Calculated properties

With RPA+ on HSE06's orbitals, we obtain for interstitial aluminum diffusion in GaP (zinc-blende, q = +3) an E_m (3D) of 1.18 eV.
Calculations on the Li_Ba defect in LiBaAs (space group P-6m2) with r2SCAN+rVV10 with HSE06 band edges yield an acceptor level (0/−1) above E_v of 0.01 eV and an acceptor level (0/−1) below E_c of 1.21 eV.